Calculations on the reaction Ru(EtCp)2 → C14H17Ru* + H* (by C-H scission; Ru(EtCp)2 = bis(ethylcyclopentadienyl)ruthenium) at a full inhibitor layer of butanethiol (bound by BuSH → C4H9S* + ½ H2; 6.1 per nm²), less one molecule per cell, on bare (0001) face of cobalt (1.47 nm² surface unit cell) with rev-vdW-DF2//r²SCAN+rVV10 (remark: not checked against measurements) yield a ΔE, separated reactants → adsorbed products of 0.96 eV.

Calculations on the reaction W(CO)6 → W(CO)5* + CO* on TiN(100) (clean surface) (1.16 nm² surface unit cell) with rev-vdW-DF2//r²SCAN+rVV10 (remark: not checked against measurements) yield a ΔE, separated reactants → adsorbed products of -1.14 eV.

Calculations on the reaction Ru(C2H5)Cp(CO)* → Ru(C2H5)(CO)* + (Cp)* on Ru(10-15) with optB88-vdW//rev-vdW-DF2 (remark: this method puts whole depositions too far uphill) yield an energy change of the surface reaction, each species adsorbed on its own of -0.34 eV.

Calculations on Al(N(CH₃)₃)(ads) → Al(ads) + N(CH₃)₃(ads) on W(110) with optB88-vdW//rev-vdW-DF2 (remark: this method puts whole depositions too far uphill) yield an energy change of the surface reaction, each species adsorbed on its own of 0.30 eV.

With rev-vdW-DF2, we obtain for the CH₃C* + O* → CH₂C* + OH* step on the (321) surface of Mo (remark: not checked against measurements) an energy change of the surface reaction, each species adsorbed on its own of 0.21 eV.

With optB88-vdW//r²SCAN+rVV10, we obtain for the reaction O-H* + SiMe2(nOct)(NMe2) → O-SiMe2(nOct)* + HNMe2 (SiMe2(nOct)(NMe2) = (dimethylamino)dimethyl(octyl)silane) on amorphous SiO2 with 4.1 OH per nm² (2.90 nm² cell) (remark: not checked against measurements; one patch of a glass that a learned potential made; the slab has a lower form) a ΔE_rxn (separated reactants → separated products) of -1.26 eV and a ΔE_rxn (separated reactants → separated products, surface annealed) of -1.40 eV.

With r²SCAN+rVV10//rev-vdW-DF2, we obtain for the elementary step CH₂CHCH* + * → CH₂CHC* + H* on Ir(111) (remark: not checked against measurements) an energy change of the surface reaction, each species adsorbed on its own of -0.25 eV.

With optB88-vdW//r²SCAN+rVV10, we obtain for the reaction Ru(EtCp)2 → C14H17Ru* + H* (by C-H scission; Ru(EtCp)2 = bis(ethylcyclopentadienyl)ruthenium) at a full inhibitor layer of butanethiol (bound by BuSH → C4H9S* + ½ H2; 6.1 per nm²), less one molecule per cell, on bare (111) face of copper (1.48 nm² surface unit cell) (remark: not checked against measurements) a ΔE, separated reactants → adsorbed products of 1.04 eV.

Calculations on the surface reaction MoCl(ads) → Mo(ads) + Cl(ads) on hexagonal MoSi₂(101̄1) with Si termination with optB88-vdW//rev-vdW-DF2 (remark: this method puts whole depositions too far uphill) yield an energy change of the surface reaction, each species adsorbed on its own of 0.71 eV.

With optB88-vdW//rev-vdW-DF2, we obtain for the reaction NO* → N* + O* on Si-terminated C49-TiSi2(021) (axes a < c < b) (remark: not checked against measurements; the surface itself rearranges) an energy change of the surface reaction, each species adsorbed on its own of -3.37 eV.

With RPBE//rev-vdW-DF2, we obtain for breakdown of CCHCHCHC already adsorbed on rhodium (111) into CHCHCHC* and adsorbed C (remark: not checked against measurements) an energy change of the surface reaction, each species adsorbed on its own of 0.76 eV.